Calculated properties

Crystal & Symmetry & Method & Remark & Energy relative to the composition-weighted average of MgAg₂GeS₄ and MgAu₂GeS₄ in their I4̄ forms [meV atom⁻¹] \\
\hline
AuAgMgGeS₄ & I4̄ & r²SCAN+D3(BJ) & doubtful: it includes the strain energy of another functional's geometry & -0.492 \\